Calculated properties

Crystal; Symmetry; Theory; Result
Zr₂I₃Cl₃; Amm2; r2SCAN+rVV10; "computed least direct gap 0.51 eV; computed band gap with spin-orbit coupling 0.28 eV"
MgTiRuIr; F4̄3m; r²SCAN; "electrons per atom (filled shells, Ti 3d) 2.8; band centre from the Fermi level (filled shells, Ti 3d) -2.28 eV; electrons per atom (filled shells, Ru 4d) 7.7; band centre from the Fermi level (filled shells, Ru 4d) -1.87 eV; electrons per atom (filled shells, Ir 5d) 8.2; band centre from the Fermi level (filled shells, Ir 5d) -2.74 eV"
Ca₂NiGa; R3m; r2SCAN+rVV10; volume 26.8 Å³/atom
C6H4Cl2CoN2; Pnma; r2SCAN+rVV10; "electrons per atom (filled shells, H 1s) 0.7; band centre from the valence band top (filled shells, H 1s) -6.42 eV; electrons per atom (filled shells, Cl 3p) 5.6; band centre from the valence band top (filled shells, Cl 3p) -2.85 eV"